DFT results

When In6 Ir1 Sb2 in P6̄2m is calculated with r²SCAN+rVV10, the imaginary part of the interband dielectric function at 3 eV is 17 and the imaginary part of the interband dielectric function at 5 eV is 5.5.
We ran r²SCAN+rVV10 on C2H3KS3 in P21/c and found that its EFG tensor eigenvalue Vzz for K is 0.92 ×10²¹ V/m², its asymmetry parameter η of the K EFG tensor is 0.20, its size of the K NMR quadrupolar coupling CQ is 1.34 MHz and its highest ν_NQR(K) is 0.675 MHz.
When Co1 Fe2 V1 in Fm3̄m is calculated with DFT-r2SCAN, the μ0M is 1.36 T and the spin polarisation at the Fermi level is 25 %.
When Cr2 O7 Zn2 in Cm is calculated with r²SCAN+U, the mean atoms-in-molecules (AIM) charge on Zn is 1.43 e, the mean atoms-in-molecules (AIM) charge on Cr is 2.14 e and the mean atoms-in-molecules (AIM) charge on O is -1.02 e.
We ran r²SCAN+U on β-NaFeO₂ and found that its DOS effective mass md* of the conduction band is 12 mₑ, its conduction-band effective DOS at 300 K is 1e+21 cm^-3, its separation between the lowest conduction band and the next one of the same spin is 0.00 eV, its hole effective mass mp* is 5.3 mₑ, its valence-band density-of-states effective mass is 8.6 mₑ and its valence band effective density of states Nv at 300 K is 6.3e+20 cm^-3.
We ran DFT-r2SCAN on arsenopyrite-type RhP₂ in P2₁/c and found that its electron effective mass at 5° from the a axis is 1.1 mₑ, its b-axis electron effective mass is 2.3 mₑ and its electron effective mass at 5° from the normal to the ab plane is 2.9 mₑ.
We ran DFT-r2SCAN on Pd5 Sc2 Ti1 in Pbam and found that its formation energy is -0.81 eV per atom.
When LaSc2Pt4Al in R-3m is calculated with DFT-r2SCAN, the DOS at EF with SOC is 0.49 per eV per atom and the cohesive energy Ec including the spin-orbit interaction is 5.71 eV per atom.
When Mg14 Mn1 O16 V1 in P4/mmm is calculated with r²SCAN+U shifted to the HSE06 gap, the absorption threshold for vertical transitions at α = 1 μm⁻¹ is 4.23 eV, the calculated absorption onset relative to the band gap is 1.15 eV, the absorption threshold for vertical transitions at α = 10 μm⁻¹ is 5.15 eV, the 589 nm absorption coefficient due to k-conserving transitions is 0.00 per μm and the ideal solar cell efficiency for a 0.5 μm thick absorber with direct absorption only is 0.1 %.
We ran DFT-r2SCAN on Sr3 Zn2 in Immm and found that its closest Zn–Zn contact distance is 2.54 Å and its minimum Sr–Zn interatomic distance is 3.28 Å.
When Cl8 Co2 K1 Rb1 in P1̄ is calculated with r²SCAN+U+rVV10, the average volume per atom is 28.5 A^3/atom.
When In3 Rh4 Y1 in R3̄m is calculated with DFT-r2SCAN, the unscreened Drude ħω_p is 3.54 eV, the lowest unscreened intraband plasma energy over electric-field directions is 2.58 eV, the lowest plasmon frequency is 13.27 eV, the solar absorptance αs (opaque) is 48 %, the daylight transmission at 10 nm thickness is 28 % and the energy width ΔE of the hyperbolic window is 0.00 eV.